Computed values

phonons alone in r²SCAN, at 300 K gives Ca2Zn2Si3 in Cmcm a mean free path of electrons at 300 K in r2SCAN of 5.6 nm.
phonons alone in r²SCAN, at 300 K predicts that ZrNb2C2 in R-3m has a mean free path of electrons at 300 K in r2SCAN of 12.9 nm.
phonons alone in r²SCAN, at 300 K gives tetragonal MgAg3 intermetallic in I4/mmm, #139 a mean free path of electrons at 300 K in r2SCAN of 30.6 nm.
phonons alone in r²SCAN, at 300 K gives monoclinic nickel rhodium silicide Ni3RhSi4 in Pm, #6 a mean free path of electrons at 300 K in r2SCAN of 5.7 nm.
phonons alone in r²SCAN, at 300 K gives Sm2NiP2 in P63/mmc a mean free path of electrons at 300 K in r2SCAN of 8.5 nm.
phonons alone in r²SCAN, at 300 K gives orthorhombic nickel palladium telluride NiPd2Te2 in Ibam, #72 a mean free path of electrons at 300 K in r2SCAN of 5.1 nm.
phonons alone in r²SCAN, at 300 K predicts that monoclinic scandium hafnium nitride ScHf2N3 in C2/m, #12 has a mean free path of electrons at 300 K in r2SCAN of 7.2 nm.
phonons alone in r²SCAN, at 300 K gives orthorhombic BN2Ti4 in Cmcm, #63 a mean free path of electrons at 300 K in r2SCAN of 5.7 nm.
phonons alone in r²SCAN, at 300 K predicts that tetragonal MgZnGa2 intermetallic in P4/mmm, #123 has a mean free path of electrons at 300 K in r2SCAN of 10.1 nm.
phonons alone in r²SCAN, at 300 K predicts that orthorhombic sodium zinc germanide NaZnGe in Imm2, #44 has a mean free path of electrons at 300 K in r2SCAN of 3.3 nm.
phonons alone in r²SCAN, at 300 K gives rhombohedral Pd4ZnAl3 intermetallic in R3, #146 a mean free path of electrons at 300 K in r2SCAN of 8.2 nm.
phonons alone in r²SCAN, at 300 K predicts that Lu2Ir3Si5 in Ibam has a mean free path of electrons at 300 K in r2SCAN of 3.3 nm.
phonons alone in r²SCAN, at 300 K predicts that tetragonal titanium rhenium boride Ti2ReB2 in P4/mbm, #127 has a mean free path of electrons at 300 K in r2SCAN of 18.4 nm.
phonons alone in r²SCAN, at 300 K predicts that orthorhombic BHf3N2 in Cmcm, #63 has a mean free path of electrons at 300 K in r2SCAN of 6.6 nm.
phonons alone in r²SCAN, at 300 K gives tetragonal potassium copper selenide KCu4Se3 in P4/mmm, #123 a mean free path of electrons at 300 K in r2SCAN of 4.4 nm.
phonons alone in r²SCAN, at 300 K gives monoclinic NO2Zr5 in C2/c, #15 a mean free path of electrons at 300 K in r2SCAN of 2.6 nm.
phonons alone in r²SCAN, at 300 K predicts that orthorhombic Er4GeTe3 in Cmmm, #65 has a mean free path of electrons at 300 K in r2SCAN of 7.7 nm.
phonons alone in r²SCAN, at 300 K predicts that HfPd15Pb4 in P4/mmm has a mean free path of electrons at 300 K in r2SCAN of 13.8 nm.
phonons alone in r²SCAN, at 300 K gives orthorhombic Na2Pt3Al9 intermetallic in Cmcm, #63 a mean free path of electrons at 300 K in r2SCAN of 9.3 nm.
phonons alone in r²SCAN, at 300 K predicts that orthorhombic calcium nickel germanide CaNiGe2 in Cmcm, #63 has a mean free path of electrons at 300 K in r2SCAN of 6.5 nm.
phonons alone in r²SCAN, at 300 K predicts that Ta6AlC4 in Cmcm has a mean free path of electrons at 300 K in r2SCAN of 2.9 nm.
phonons alone in r²SCAN, at 300 K predicts that monoclinic yttrium hafnium nitride Y5HfN5 in C2/m, #12 has a mean free path of electrons at 300 K in r2SCAN of 6.4 nm.
phonons alone in r²SCAN, at 300 K gives hexagonal C3SiZr4 in P63/mmc, #194 a mean free path of electrons at 300 K in r2SCAN of 6.8 nm.
phonons alone in r²SCAN, at 300 K predicts that B2 IrSc in Pm-3m, #221 has a mean free path of electrons at 300 K in r2SCAN of 109.4 nm.